Computed values

Q: What does r2SCAN+rVV10//rev-vdW-DF2 give for CFO* → CO* + F* on Rh(111) (remark: the same calculation in rev-vdW-DF2 missed its lab check; the saddle is mainly another motion than the bond's breaking; the slab's lower magnetic state isn't used)?
A: The activation barrier from the adsorbed reactant is 0.33 eV.

Q: What does r2SCAN+rVV10//rev-vdW-DF2 give for CH$_{2}$CHCO* → CHCHCO* + H* on Ru(0001) (remark: the same calculation in rev-vdW-DF2 missed its lab check)?
A: The activation barrier from the adsorbed reactant is 0.20 eV.

Q: What does rev-vdW-DF2 give for the bond-breaking step that turns adsorbed CHNH into adsorbed HCN plus hydrogen adatom on Si/Ti-terminated Ti$_{5}$Si$_{3}$(0001) (remark: this method missed its lab check; the program warned about an electronic state)?
A: The activation barrier from the adsorbed reactant is 0.75 eV.

Q: What does RPBE//rev-vdW-DF2 give for the reaction CH3O* → CH3* + O* on Mo/N-terminated β-Mo2N(001)?
A: The activation barrier from the adsorbed reactant is 1.54 eV.